Calculated properties

r²SCAN run on ordered InSe₀.₇₅S₀.₂₅, neutral missing In atom (V(In)) (site 3 of 8) in a sheet, 32-atom cell, from the pure elements (remark: doubtful: the cells may differ in a second way, such as a distortion that only some of them made, so their differences needn't come from the stated change) finished: defect formation energy = 2.91 eV